| Compound | Space group | Functional | Remark | Net magnetic moment [μB per atom] |
|---|---|---|---|---|
| ScInTe<sub>3</sub> | R3m | r2SCAN meta-GGA | - | 0.00 |
| tetragonal ordered Rb0.25K0.75Li3SiO4 | I4/m | r2SCAN meta-GGA | - | 0.00 |
| MnPt<sub>6</sub>Sb | Fm-3m | r2SCAN meta-GGA | - | 0.00 |
| YNi4Al | Cmmm | r2SCAN meta-GGA | - | 0.00 |
| BiInSeS<sub>2</sub> | P2<sub>1</sub>/m | HSE06 hybrid DFT | - | 0.00 |
| InTi<sub>8</sub>Nb<sub>8</sub>Sb<sub>7</sub>O<sub>48</sub> | P1 | r²SCANh | - | 0.00 |
| CsCl-type YCu | - | r2SCAN meta-GGA | - | 0.00 |
| MgHfN<sub>2</sub> | I4<sub>1</sub>/amd | HSEsol | - | 0.00 |
| Fe<sub>2</sub>Co<sub>2</sub>NiAl | P-3m1 | r2SCAN meta-GGA | - | 1.65 |
| clathrate-I Ge<sub>19</sub>Sb<sub>4</sub>I<sub>4</sub> | - | HSEsol | - | 0.00 |
| Mg2WO5 | Cmcm | r²SCANh | - | 0.00 |
| InAsS<sub>4</sub> | I-4 | r2SCAN meta-GGA | - | 0.00 |
| SmTiGe | P4/nmm | r2SCAN meta-GGA | 4f moments left out | 0.49 |
| Pr<sub>4</sub>SbSe<sub>3</sub> | Cmmm | r²SCAN+rVV10 | 4f moments left out | 0.00 |
| Zr<sub>8</sub>C<sub>2</sub>O | C2/m | r²SCAN+rVV10 | - | 0.00 |
| Zn<sub>2</sub>SnSiN<sub>4</sub> | Pc | r2SCAN meta-GGA | - | 0.00 |
| MgTaOsIr | F-43m | r2SCAN meta-GGA | - | 0.00 |
| HfZr<sub>3</sub>BN<sub>3</sub> | Pm-3m | r2SCAN meta-GGA | - | 0.00 |
| TiRh5 | P4/mmm | r2SCAN meta-GGA | - | 0.00 |
| LaTiTaO<sub>6</sub> | Pna2<sub>1</sub> | r2SCAN meta-GGA | - | 0.00 |
| ilmenite-type calcium metastannate | - | HSE06 hybrid DFT | - | 0.00 |
| CuHgInTe3 | I-42d | r²SCAN+rVV10 | - | 0.00 |
| CaAu<sub>3</sub>Sn<sub>2</sub> | C2/m | r2SCAN meta-GGA | - | 0.00 |
| Pb7ZnSn8Te16 | Cm | HSEsol | - | 0.00 |
| ScMo<sub>2</sub>O<sub>6</sub> | P2<sub>1</sub>/c | r²SCAN+rVV10 | - | 0.06 |
| PbGa<sub>4</sub>O<sub>7</sub> | C2/c | r2SCAN meta-GGA | - | 0.00 |
| CaGeO3 perovskite | Pnma | HSE06 hybrid DFT | - | 0.00 |
| orthorhombic indium(II) sulfide | Pnnm | r²SCAN+rVV10 | - | 0.00 |
| IrCuZn | C2/m | r2SCAN meta-GGA | - | 0.00 |
| CrTa<sub>2</sub>O<sub>6</sub> | P4<sub>2</sub>/mnm | r²SCAN+rVV10 | - | 0.00 |
| Na5GaGe2 | P21/m | r2SCAN meta-GGA | - | 0.00 |
| GeSb<sub>2</sub>Se<sub>4</sub> | R3m | vdW-DF-cx | - | 0.00 |